compound & symmetry & system & theory & remark & average outward displacement of the defect's nearest neighbors [Å] & displacement d_max of the most displaced host atom [Å] \\
\hline
ordered Sn0.25Si0.75 & P-4m2, #115 & neutral Sn-on-Si antisite (SnSi) (next to 4 Si), 32 atoms/cell & DFT (PBEsol) & - & 0.184 & 0.184 \\
Ti3NbCo8 & P-4m2, #115 & neutral Ti vacancy (VTi) (next to 12 Co and 4 Ti), 24 atoms/cell & DFT (PBEsol) & - & -0.036 & 0.300 \\
Hf4TiN5 & R-3m & neutral Hf vacancy (site 2 of 2), 30-atom cell & DFT (PBE) & - & 0.085 & 0.158 \\
SrAuSi3 & I4mm, #107 & neutral Si-on-Au antisite (SiAu), 25 atoms/cell & r2SCAN meta-GGA & - & 0.003 & 0.058 \\
In3PAs2 & I-4m2, #119 & neutral In-on-P antisite (InP), biaxial ε∥ = -1.5% on (001), 30 atoms/cell & DFT (PBEsol) & - & 0.176 & 0.258 \\
HfGe2SiO8 & P2, #3 & neutral O vacancy (VO) (next to 1 Ge, 1 Hf and 1 Si), 24 atoms/cell & DFT (PBE) & - & -0.076 & 0.213 \\
magnesium stannide & P-62m, #189 & neutral Mg vacancy (VMg) (next to 6 Mg and 6 Sn), 36 atoms/cell & DFT-LDA & - & -0.041 & 0.135 \\
NaBiS2 & R-3m & neutral S-on-Bi antisite, 28-atom cell & DFT (PBE) & - & -0.003 & 0.412 \\
GeSb2Se2Te2 & R3m, #160 & neutral Te vacancy (VTe) (3-fold site), 28 atoms/cell & rev-vdW-DF2 & - & -0.154 & 0.335 \\
ordered In0.5Al0.5Sb & Pmn21, #31 & neutral Sb-on-Al antisite (SbAl), 32 atoms/cell & DFT (PBEsol) & - & 0.252 & 0.317 \\
Nb2AlC MAX phase & P63/mmc & neutral Nb vacancy, 32-atom cell & DFT (PBE) & - & -0.004 & 0.079 \\
NbSi2C3 & P3m1, #156 & neutral Si vacancy (VSi) (site 2 of 2), 24 atoms/cell & DFT (PBEsol) & - & 0.182 & 0.210 \\
ordered Ge0.75Si0.25O2 & C2, #5 & neutral O vacancy (VO) (site 3 of 4), 24 atoms/cell & r2SCAN meta-GGA & - & -0.288 & 0.499 \\
CrNbS4 & P-6m2 & neutral S vacancy (next to 3 Cr), 24-atom cell & rVV10 & doubtful: the reference from which the result counts may be unsound & 0.280 & 1.372 \\
TiVGe4 & F222, #22 & neutral Ti-on-vanadium antisite (Ti_V), 36 atoms/cell & r2SCAN meta-GGA & - & 0.021 & 0.031 \\
SiGe5N8 & Pm & neutral Si-on-Ge antisite (site 4 of 5), 28-atom cell & DFT (PBEsol) & - & -0.080 & 0.089 \\
Be4MnRu & P63mc & neutral Be-on-Ru antisite, 36-atom cell & DFT (PBE) & - & 0.005 & 0.073 \\
wolframite-type scandium niobate & - & neutral Sc-on-Nb antisite (ScNb), 24 atoms/cell & DFT (PBEsol) & - & 0.089 & 0.125 \\
NaCl-type tin telluride & - & neutral Te vacancy (VTe), 32 atoms/cell & r2SCAN meta-GGA & - & -0.224 & 0.674 \\
trigonal Se & P3221 & neutral Se vacancy, 27-atom cell & DFT (PBEsol) & - & -0.208 & 0.253 \\
calcite-type cadmium carbonate & - & neutral O vacancy (VO), 30 atoms/cell & DFT (PBEsol) & - & -0.174 & 0.566 \\
Zn4S2SeTe & Pm, #6 & neutral S-on-Se antisite (SSe), 32 atoms/cell & DFT (PBE) & - & -0.090 & 0.095 \\
GeSi5 & I-4m2, #119 & neutral Ge vacancy (VGe), 30 atoms/cell & DFT (PBEsol) & - & -0.427 & 0.510 \\
AlGa3B2P6 & Pm, #6 & neutral P-on-Ga antisite (PGa) (site 2 of 3), 24 atoms/cell & DFT (PBE) & - & -0.012 & 0.173 \\